{"compound": "Ag1 Cs2 F6 Sc1", "space_group": "Fm-3m", "method": "r2SCAN with spin–orbit coupling", "valence-band spin-splitting energy [meV]": 0.00, "valence-band spin-splitting coefficient α [eV Å]": 0.00, "CB spin splitting [meV]": 0.00, "k-linear conduction-band spin-splitting coefficient [eV Å]": 0.00}
{"compound": "C₁₀H₁₁F₄N₃O₆", "space_group": "C2", "method": "r2SCAN with spin–orbit coupling", "valence-band spin-splitting energy [meV]": 0.00, "CB spin splitting [meV]": 0.00}
{"compound": "F4 Li1 O2 Tc1", "space_group": "P-42₁m", "method": "r2SCAN with spin–orbit coupling", "valence-band spin-splitting energy [meV]": 2, "CB spin splitting [meV]": 0.00}
{"compound": "As2 Mg1 Sr2", "space_group": "Ibam", "method": "r2SCAN with spin–orbit coupling", "valence-band spin-splitting energy [meV]": 0.00, "valence-band spin-splitting coefficient α [eV Å]": 0.00, "CB spin splitting [meV]": 0.00, "k-linear conduction-band spin-splitting coefficient [eV Å]": 0.00}
{"compound": "Hf1 O4 Sn1", "space_group": "I-4m2", "method": "r2SCAN with spin–orbit coupling", "valence-band spin-splitting energy [meV]": 9, "CB spin splitting [meV]": 0.00}
{"compound": "Al1 As2 Cs2 Rb1", "space_group": "Ibam", "method": "r2SCAN with spin–orbit coupling", "valence-band spin-splitting energy [meV]": 0.00, "valence-band spin-splitting coefficient α [eV Å]": 0.00, "CB spin splitting [meV]": 0.00, "k-linear conduction-band spin-splitting coefficient [eV Å]": 0.00}
{"compound": "strontium yttrate", "space_group": "Pnma", "method": "r2SCAN with spin–orbit coupling", "valence-band spin-splitting energy [meV]": 0.00, "valence-band spin-splitting coefficient α [eV Å]": 0.00, "CB spin splitting [meV]": 0.00, "k-linear conduction-band spin-splitting coefficient [eV Å]": 0.00}
{"compound": "Cs2CaP2O6", "space_group": "R-3m", "method": "r2SCAN with spin–orbit coupling", "valence-band spin-splitting energy [meV]": 0.00, "valence-band spin-splitting coefficient α [eV Å]": 0.00, "CB spin splitting [meV]": 0.00, "k-linear conduction-band spin-splitting coefficient [eV Å]": 0.00}
{"compound": "Be1 Cl15 K3 Zr6", "space_group": "C2/c", "method": "r2SCAN with spin–orbit coupling", "valence-band spin-splitting energy [meV]": 0.00, "valence-band spin-splitting coefficient α [eV Å]": 0.00, "CB spin splitting [meV]": 0.00, "k-linear conduction-band spin-splitting coefficient [eV Å]": 0.00}
{"compound": "ordered Cs₁.₅Rb₀.₅Te", "space_group": "P-4m2", "method": "r2SCAN with spin–orbit coupling", "valence-band spin-splitting energy [meV]": 0.00, "CB spin splitting [meV]": 0.00}
{"compound": "Ba2 O6 Sr1 W1", "space_group": "I4/m", "method": "r2SCAN with spin–orbit coupling", "valence-band spin-splitting energy [meV]": 0.00, "valence-band spin-splitting coefficient α [eV Å]": 0.00, "CB spin splitting [meV]": 0.00, "k-linear conduction-band spin-splitting coefficient [eV Å]": 0.00}
{"compound": "distrontium silicate", "space_group": "P2₁/m", "method": "r2SCAN with spin–orbit coupling", "valence-band spin-splitting energy [meV]": 0.00, "valence-band spin-splitting coefficient α [eV Å]": 0.00, "CB spin splitting [meV]": 0.00, "k-linear conduction-band spin-splitting coefficient [eV Å]": 0.00}